Calculated properties

Compound & Symmetry & Case & experiment & Theory & Remark & Result \\
\hline
CdTa2O6 & P42/mnm & - & - & MACE-MPA-0 (machine-learned potential) & - & shear modulus (Hill average) 71.87 GPa; Young's modulus (Hill average) 190.3 GPa; elastic constant C11 236.9 GPa; elastic constant C12 148.2 GPa; elastic constant C13 130.8 GPa; elastic constant C33 341.4 GPa \\
rhombohedral Mg$_2$Cd$_2$S$_3$Te & R3m, no. 160 & - & - & PBEsol & - & lattice constant a 4.188 Å; lattice constant c 41.26 Å; density 3.953 g/cm³; mean distance to the nearest neighbour 2.524 Å \\
orthorhombic Ti$_6$Fe$_5$Al & Immm, no. 71 & at 12 gigapascals & - & r2SCAN & - & volume 12.5 Å³ per atom \\
rhombohedral CaZnGe$_2$O$_6$ & R-3, no. 148 & - & - & r2SCAN & - & bulk modulus 123 GPa \\
rhombohedral TlScF$_6$ & R-3, no. 148 & - & - & WC & - & calculated band gap 3.93 eV \\
orthorhombic NiAg$_3$O$_6$ & Cmmm, no. 65 & - & - & r2SCAN & - & density of states within about 0.2 eV of the Fermi level 0.612 states/eV per atom \\
TaPd2Au & I4/mmm & - & - & SCAN+rVV10 & - & formation energy -0.42 eV per atom \\
NiAs-type BaO & P63/mmc & - & BaO (rocksalt, Fm-3m): band gap 4.0 eV & HSE06 & - & calculated band gap 3.83 eV \\
tetragonal LiGaCl$_4$ & I-4, no. 82 & - & - & HSE06 & - & volume 29.3 Å³ per atom \\
orthorhombic Mo$_2$VReTe$_8$ & Imm2, no. 44 & -2% equibiaxial strain in (010) & - & PBEsol+DMFT & - & largest lasting moment of a d shell in the paramagnet 0.000 μB; largest instantaneous moment of a d shell 1.903 μB \\
orthorhombic Ga$_4$SnSb$_2$Te & Fmm2, no. 42 & Fmm2 atomic arrangement & - & r2SCAN & - & formation energy -0.19 eV per atom \\
trigonal AgAlS$_2$ & P3m1, no. 156 & - & - & HSE06 & - & bulk modulus 82 GPa \\
orthorhombic ZrAl₄GeS₁₀ & Amm2 & +1% biaxial strain in (100), no Poisson relaxation & - & r2SCAN & doubtful & mean electron effective mass 0.90 electron masses \\
monoclinic Pt$_3$Ni$_5$Ge$_3$Si$_5$ & Cm, no. 8 & at 6 gigapascals & - & r2SCAN & - & density of states within about 0.4 eV of the Fermi level 0.288 states/eV per atom \\
SrLaScO4 & I4mm & - & - & WC & - & formation energy -3.49 eV per atom \\
rhombohedral WCo$_3$Si$_4$ & R3, no. 146 & - & - & PET-OMat-S (machine-learned potential) & - & shear modulus (Hill average) 82.93 GPa; Young's modulus (Hill average) 217.0 GPa; elastic constant C11 292.1 GPa; elastic constant C12 122.0 GPa; elastic constant C13 141.7 GPa; elastic constant C33 303.4 GPa \\
triclinic C$_7$H$_3$ClN$_2$O$_2$ & P-1, no. 2 & - & - & r2SCAN+D3(BJ) & - & calculated smallest direct gap 2.926 eV \\
orthorhombic Sn$_2$Si$_2$CGe$_3$ & Cmm2, no. 35 & +4.5% shear, axes [001] and [010] & - & r2SCAN & - & density of states within about 0.2 eV of the Fermi level 0.127 states/eV per atom; energy relative to the unstrained cell 7.702 meV/atom; shear stress 2.567 GPa \\
monoclinic VTaS$_4$ & P2/c, no. 13 & - & - & MACE-MPA-0 (machine-learned potential) & - & volume 18.6 Å³ per atom \\
ScAg2SbS4 & P2/m & - & - & PBE0 & - & calculated smallest direct gap 2.333 eV; median energy of the optical transitions 4.921 eV \\
orthorhombic WCoPt$_6$ & Fmmm, no. 69 & - & - & PBEsol & - & formation energy -0.17 eV per atom \\
orthorhombic Sc$_3$AsSeS & Imm2, no. 44 & -0.5% equibiaxial strain in (001) & - & MS-B86bl & - & density of states within about 0.2 eV of the Fermi level 0.446 states/eV per atom; energy relative to the unstrained cell 0.777 meV/atom; mean in-plane stress, positive in tension -0.885 GPa \\
tetragonal La$_2$Cr$_2$CSi$_2$ & I4/mmm, no. 139 & at 4 gigapascals & - & HSE06 & - & density of states within about 0.2 eV of the Fermi level 0.422 states/eV per atom \\
monoclinic Al$_4$N$_3$P & Cm, no. 8 & - & - & PBEsol & - & volume 12.6 Å³ per atom \\
orthorhombic Fe$_3$Ni & Immm, no. 71 & at 8 gigapascals & - & PBEsol & - & lattice constant a 2.856 Å; lattice constant b 3.865 Å; lattice constant c 7.711 Å; density 8.827 g/cm³; mean distance to the nearest neighbour 2.381 Å; shortest distance from Fe to its first shell of neighbours 2.374 Å \\
Ba3FeNb2O9 & P-3m1 & - & - & HSE06 & doubtful & calculated band gap 1.22 eV \\
tetragonal Mg$_5$NiIn & P4/mmm, no. 123 & +0.75% equibiaxial strain in (001) & - & PBEsol & - & density of states within about 0.2 eV of the Fermi level 0.398 states/eV per atom; mean in-plane stress, positive in tension 0.433 GPa \\
rhombohedral Na$_2$AgTlF$_6$ & R3, no. 146 & - & - & r2SCAN & doubtful & hole mass (harmonic mean over directions) 7.870 m_e \\
tetragonal Y$_5$CoPd$_4$ & P4/mmm, no. 123 & - & - & r2SCAN & - & density of states within about 0.2 eV of the Fermi level 0.536 states/eV per atom; spin polarisation near the Fermi level 2.30 %; largest spin moment on one atom 1.511 μB \\
rhombohedral Bi$_3$SbTe$_6$ & R3m, no. 160 & - & - & HSE06 & - & calculated band gap 0.72 eV \\
cubic TaNi & Pm-3m, no. 221 & - & - & EAM (force field) & doubtful: the cell is unstable against strain in DFT & shear modulus (Hill average) 34.93 GPa; Young's modulus (Hill average) 97.55 GPa; elastic constant C11 162.5 GPa; elastic constant C12 154.3 GPa; elastic constant C44 97.63 GPa; Poisson's ratio (Hill average) 0.397 \\
orthorhombic ZrSPo & Pnma, no. 62 & +3% axial strain in the [100] direction & - & HSEsol & - & calculated band gap 0.00 eV \\